First-principles data

the reaction Ni(CH2CHCH2)(Cp)* → Ni(CH2CHCH2)* + (Cp)* on Ni/Si-terminated NiSi(111) precovered with 4.3 I per nm² (1.16 nm² cell) was studied in optB88-vdW//rev-vdW-DF2 (remark: the same calculation in rev-vdW-DF2 missed its lab check on clean surfaces' barriers; the layer rearranges into a higher form than its reference, and a lower one may exist; the clean surface was searched harder than the layer; DFT didn't follow the whole path; it binds differently on the clean surface; the clean surface's value is doubtful), where its E<sub>TS</sub>(covered) − E<sub>TS</sub>(clean), both relative to the gas phase equals 1.25 eV.
Within optB88-vdW//rev-vdW-DF2, the reaction Cu(P(CH3)3)Cp(g) + 1/2 H2(g) → Cu(s) + CpH(g) + P(CH3)3(g) (remark: this method missed its lab check, putting depositions too far uphill) is found to have a reaction energy without zero-point or thermal corrections of -0.38 eV, a free energy of reaction, ΔG<sub>r</sub>, at 200 °C and a partial pressure of 1 bar for each gas of -0.68 eV, a free energy of reaction, ΔG<sub>r</sub>, at 300 °C and a partial pressure of 1 bar for each gas of -0.75 eV and a free energy of reaction, ΔG<sub>r</sub>, at 400 °C and a partial pressure of 1 bar for each gas of -0.81 eV.
Within HSE, interstitial Ir in monoclinic HfO2 (P21/c) (charge 0, spin 1/2, about C1 symmetry, nucleus: Ir with 4 O at 2.07 to 2.47 Å and 4 Hf at 2.51 to 2.83 Å, part of the defect and with the most spin) (remark: transition-metal guests' couplings missed their lab check; this charge is never the stable one; the orbital term is left out, and may be large; the isotropic part lacks core polarization; in a test radical the isotropic part was over 25% off the all-electron value) is found to have an anisotropic ¹⁹³Ir hyperfine constant b (A∥ = a + 2b) of -14.9 MHz.
Within rev-vdW-DF2, the band of the rock of CH3 bonded to Ga (the higher in wavenumber of 2 such; one mode per cell) at the reacting site after the step GaMe3 → GaMe2* + Me* on clean Ru(0001) (computational cell 1.0 nm² in area) (remark: such values missed their lab check in r2SCAN+rVV10; the product may have lower forms) is found to have an ω<sub>harm</sub> of 764 cm-1.
An O atom (bonded to 3 In and 1 Ga; 3.38 Å from the defect) at an O vacancy holding one H (charge -1; as H on metal; the missing O was bonded to 3 In and 1 Zn; nearest metals Zn at 1.7 Å, In at 1.9 Å, In at 2.0 Å, In at 2.4 Å and Ga at 3.7 Å) in amorphous In-Ga-Zn oxide (In:Ga:Zn = 2:1:1) was studied in HSE06 on r²SCAN geometries (remark: such values missed their lab check; a learned potential made the glass; it may ionize in a larger cell; metals trap two of the electrons, and in HSE06 such forms are almost never as stable as charge +1), where its NQCC C_Q for ¹⁷O equals -2.17 MHz.
solid Nb(hmds)(CH2tBu)2(C3H9NSi) (CH2tBu has SMILES CC(C)(C)[CH2-], C3H9NSi has SMILES C[Si](C)(C)[N-2]) (molecular crystal, space group P-1, 4 formula units per primitive cell, hypothetical packing copied from the Ta analogue) was studied in rev-vdW-DF2, where its mean Nb–N bond distance equals 1.895 Å, its mean Nb–C bond distance equals 2.181 Å, its shortest non-bonded C...H distance between molecules equals 2.77 Å, its closest intermolecular H···H contact equals 2.20 Å and its closest intermolecular C···C contact equals 3.68 Å.
A Ga atom (bonded to 4 O; 3.35 Å from the defect) at an O vacancy (charge +2; the missing O was bonded to 1 Ga and 3 Zn; nearest metals Ga at 2.2 Å, Zn at 2.7 Å, Zn at 2.8 Å, Zn at 2.8 Å and Zn at 3.1 Å) in amorphous GaZnO_x (Ga/Zn = 1/1) was studied in r²SCAN (remark: not checked against measurements; a learned potential made the glass; includes a lasting rearrangement of the glass; without the cell's charged background, about 0.2 eV higher per unit of positive charge; with the core hole its sign may differ), where its initial-state Ga 1s core-level shift (CLS) from the mean Ga binding energy in the defect-free film equals -0.09 eV and its defect-induced initial-state shift in the Ga 1s binding energy of the same atom equals 0.10 eV.
Within r²SCAN, the complex formed by a substitutional fluorine impurity at the oxygen site and a hydrogen interstitial in α-tin(II) oxide (#129) (charge 0, C2 but nearly C2v symmetry, atom: the defect's H, with 2 Sn and 1 F as neighbours) is found to have a largest eigenvalue of the on-site force-constant matrix (all other atoms held fixed) of 7.45 eV/Å², an intermediate principal value of the onsite force-constant tensor Φ<sub>ii</sub> (all other atoms clamped) of 2.29 eV/Å², an on-site force constant along the softest direction (all other atoms fixed) of 1.40 eV/Å² and a ΔZPE (H − D, harmonic approximation) of 51 meV.
the gas-phase silylation Pt(CH3)3Cp + SiH4 → Pt(SiH3)(CH3)2Cp + CH4 was studied in ωB97M-V//ωB97X-D3(BJ) (remark: not checked against measurements; part of the path wasn't followed, so the barrier may be higher; a lower saddle may exist; one step's saddle wasn't found in DFT), where its enthalpy of the singlet transition state for step 1 of 2 relative to the separated reactants at 298 K equals 146.4 kJ mol⁻¹.
An In atom (neighbours O at 2.08, 2.13 and 2.26 Å; H at 1.69 Å; nearest metal Ga at 3.37 Å; 1.69 Å from the defect) at an O vacancy with one H 2.7 Å away (charge -1; as H on metal; the missing O was bonded to 2 In and 1 Zn; the metals nearest to the vacant site are Zn at 1.7 Å, In at 1.7 Å, In at 2.3 Å, Zn at 3.2 Å and In at 3.3 Å) in InGaZnO<sub>4</sub> (amorphous, low density, 5.53 g/cm³) was studied in r²SCAN (remark: such values missed their lab check, which had only other elements; a learned potential made the glass; metals trap two of the electrons, and in HSE06 such forms are almost never as stable as charge +1), where its ¹¹⁵In C_Q equals -594 MHz and its η (EFG) equals 0.55.
Within optB88-vdW//rev-vdW-DF2, the elementary step H<sub>2</sub>O* → OH* + H* on I-covered Mo(110) with 6.2 preadsorbed I atoms per nm² (slab area 1.12 × 10⁻¹⁴ cm² per cell) (remark: the same calculation in rev-vdW-DF2 missed its lab check on clean surfaces' barriers; any barrier to entering the layer is left out) is found to have a TS energy vs. gas-phase reactant of 0.14 eV.
An O atom (bonded to 1 In and 2 Ga; 2.60 Å from the defect) at interstitial H (charge -1; as a hydroxyl; nearest metals Ga at 2.1 Å, Ga at 2.3 Å, In at 2.4 Å, Zn at 2.7 Å and Zn at 3.2 Å) in amorphous In-Ga-Zn-O (In:Ga:Zn = 2:3:1) was studied in r²SCAN (remark: such values missed their lab check; a learned potential made the glass; the structure isn't a minimum in HSE06; metals trap two of the electrons, and in HSE06 such forms are almost never as stable as charge +1), where its NQCC C_Q for ¹⁷O equals 5.18 MHz and its η (EFG) equals 0.32.
the aqueous cleavage of the Ti-O bond of Ti(OH)3-OTi(OH)3 (a cluster model of TiO2) by water (1 further explicit water, in pure water, hydrolysis) was studied in ωB97M-V/C-PCM//B3LYP-D4 (remark: this method missed its lab check; the metal has fewer neighbors than in many solids, so may react far more easily than its film; the metal may hold too few waters; ωB97M-V's barriers on metals are below measured ones; forms with a further bridge, which can be much lower, were left out), where its largest free energy barrier at 25 °C measured from the reactants or any preceding minimum equals 38.9 kJ mol⁻¹ and its log10(k<sub>Eyring</sub>/s⁻¹) per bond at 25 °C in pure water equals 6.0.
gaseous Si(OMe)3(acac) (name: (acetylacetonato)trimethoxysilane) was studied in binary-encounter-Bethe (BEB) theory on Hartree-Fock orbitals with an ωB97M-V threshold (remark: this method missed its lab check), where its maximum total ionisation cross section by electron impact equals 28.5 Å².
Within r²SCAN+rVV10, the etch step *Ti + *NH2 + HBr(g) → *Ti-Br + NH3(g) (HBr turning NH2 into NH3; once the site has reacted with 2 HBr) on pristine TiN(100) surface (periodic surface cell, 1.16 nm² in area) (remark: not checked against measurements; other bonds change too) is found to have a minimum ΔE<sub>rxn</sub> over the sites sampled (separated reactants → separated products) of -1.39 eV.
The reaction AsH2C(CH3)3(g) + Cl* → AsHC(CH3)3* + HCl(g) (exchange with a surface group; the molecule's H atom bonds to the surface group's Cl atom, and the rest of the molecule stays on the surface) at a surface Ga atom at the trench's edge on otherwise clean GaAs(001) with the β2(2×4) reconstruction (As-H at a neighbouring site, 2.55 nm² periodic surface cell) was studied in rev-vdW-DF2//r²SCAN+rVV10 (remark: not checked against measurements), where its adsorption energy before reaction, E(adsorbed) − E(separated) equals -0.93 eV, its reaction energy with both reactants and products at infinite separation equals 0.27 eV, its energy change from separated reactants to products still adsorbed on the surface equals -0.23 eV and its energy cost of desorbing the gaseous product from the surface equals 0.49 eV.